First-principles data

## Li9SrCd3 (space group C2/m)
r²SCAN results
shortest Li–Cd distance: 2.86 Å
Li–Li nearest-neighbor distance: 2.90 Å
shortest Li–Sr distance: 3.52 Å